{"compound": "gas-phase reaction CoHF → Co + HF", "method": "ωB97M-V//PBE0-D3(BJ)", "remark": "not checked against measurements", "ΔH_298K for the reaction [kJ mol⁻¹]": 145.9, "G(products) − G(reactants) at 298 K and 1 bar [kJ mol⁻¹]": 113, "G(products) − G(reactants) at 500 K and 1 bar [kJ mol⁻¹]": 91, "G(products) − G(reactants) at 700 K and 1 bar [kJ mol⁻¹]": 69}
{"compound": "gas-phase reaction SiCl2 → SiCl + Cl", "method": "rev-vdW-DF2//PBE0-D3(BJ)", "ΔH_298K of reaction [kJ mol⁻¹]": 435.2}
{"compound": "gas-phase reaction Hf(NiPr2)4 → HfH(NiPr2)3 + iPrN=CMe2", "method": "ωB97M-V//PBE0-D3(BJ)", "remark": "not checked against measurements", "ΔH_298K for the reaction [kJ mol⁻¹]": 136.4, "G(products) − G(reactants) at 298 K and 1 bar [kJ mol⁻¹]": 66, "G(products) − G(reactants) at 500 K and 1 bar [kJ mol⁻¹]": 19, "G(products) − G(reactants) at 700 K and 1 bar [kJ mol⁻¹]": -27}
{"compound": "gas-phase reaction Ti(NEt2)4 + H2 → TiH(NEt2)3 + HNEt2", "method": "ωB97M(2)//PBE0-D3(BJ)", "remark": "not checked against measurements", "ΔH_298K for the reaction [kJ mol⁻¹]": 75.3}
{"compound": "the gas-phase silylation SiCl(CH3)3 + SiH4 → CH3SiCl(CH3)SiH3 + CH4", "method": "PBE0-D3(BJ)//ωB97X-D3(BJ)", "remark": "not checked against measurements", "298 K reaction enthalpy [kJ mol⁻¹]": 2.3}
{"compound": "gas-phase reaction AgCp + H2O → Ag(OH) + CpH", "method": "ωB97M-V//PBE0-D3(BJ)", "remark": "not checked against measurements", "ΔH_298K for the reaction [kJ mol⁻¹]": 58.3, "G(products) − G(reactants) at 298 K and 1 bar [kJ mol⁻¹]": 57, "G(products) − G(reactants) at 500 K and 1 bar [kJ mol⁻¹]": 55, "G(products) − G(reactants) at 700 K and 1 bar [kJ mol⁻¹]": 53}
{"compound": "gas-phase reaction Ge(iPr)4 → GeH(iPr)3 + propene", "method": "r2SCAN-D4//PBE0-D3(BJ)", "remark": "not checked against measurements", "ΔH_298K for the reaction [kJ mol⁻¹]": 93.8}
{"compound": "gas-phase reaction AsF3 + H2O → AsF2(OH) + HF", "method": "ωB97M-V//PBE0-D3(BJ)", "remark": "not checked against measurements", "ΔH_298K for the reaction [kJ mol⁻¹]": 18.0, "G(products) − G(reactants) at 298 K and 1 bar [kJ mol⁻¹]": 18, "G(products) − G(reactants) at 500 K and 1 bar [kJ mol⁻¹]": 17, "G(products) − G(reactants) at 700 K and 1 bar [kJ mol⁻¹]": 16}
{"compound": "the gas-phase reaction MoO2F → MoOF + O", "method": "r2SCAN+rVV10//PBE0-D3(BJ)", "remark": "not checked against measurements", "ΔH_298K of reaction [kJ mol⁻¹]": 636.8}
{"compound": "gas-phase reaction CoCp(CO)2 + H2 → CoH(CO)2 + CpH", "method": "r2SCAN-D4//PBE0-D3(BJ)", "remark": "not checked against measurements; a ground state's spin is unsure", "ΔH_298K for the reaction [kJ mol⁻¹]": 255.5}
{"compound": "gas-phase ligand exchange Cu(Me-amd) + Zn(C2H5)2 → Cu(C2H5) + Zn(Me-amd)(C2H5)", "system": "Me-amd: N,N'-dimethylacetamidinate", "method": "ωB97M-V//ωB97X-D3(BJ)", "remark": "not checked against measurements", "298 K reaction enthalpy [kJ mol⁻¹]": -28.5, "molar Gibbs energy change on reaction at 100 °C and a pressure of 1 bar [kJ mol⁻¹]": -25.4, "molar Gibbs energy change on reaction at 200 °C and a pressure of 1 bar [kJ mol⁻¹]": -24.3, "molar Gibbs energy change on reaction at 300 °C and a pressure of 1 bar [kJ mol⁻¹]": -23.2, "molar Gibbs energy change on reaction at 400 °C and a pressure of 1 bar [kJ mol⁻¹]": -22.1}
{"compound": "the gas-phase reaction SiCl(CH3)3 + cyclo[NHSiH2NHSiH2] → Si(CH3)3(NHSiH2NHSiH2Cl)", "system": "second reactant: a molecular model of a silazane ring of two Si; surface modeled: silicon nitride", "method": "PBE0-D3(BJ)//ωB97X-D3(BJ)", "remark": "not checked against measurements; a structure keeps a stray imaginary mode", "298 K reaction enthalpy [kJ mol⁻¹]": -96.4}
{"compound": "gas-phase reaction SiI3CH3 → CH3 + SiI3", "method": "CCSD(T)//PBE0-D3(BJ)", "remark": "not checked against measurements", "ΔH_298K of reaction [kJ mol⁻¹]": 354.2}
{"compound": "gas-phase protolysis CoCp(CO)2 + CH3OH → Co(CH3O)(CO)2 + CpH", "method": "r2SCAN-D4//ωB97X-D3(BJ)", "remark": "the same calculation in ωB97M-V missed its lab check on transition metals' reaction enthalpies", "298 K reaction enthalpy [kJ mol⁻¹]": 173.2}
{"compound": "gas-phase reaction AlH2(NMe2) → AlH3 + MeN=CH2", "method": "ωB97M(2)//PBE0-D3(BJ)", "remark": "not checked against measurements", "ΔH_298K for the reaction [kJ mol⁻¹]": 191.6}
{"compound": "gas-phase reaction Mo(cyclo[CH2CHCHCHCHCHCH])(CO)2 + Si(NH2)4 → MoH(cyclo[CH2CHCHCHCHCHCH])(NHSi(NH2)3)(CO)2", "system": "second reactant: a molecular model of an amino group; surface modeled: silicon nitride", "method": "PW6B95-D3(BJ)//ωB97X-D3(BJ)", "remark": "not checked against measurements", "298 K reaction enthalpy [kJ mol⁻¹]": -25.0}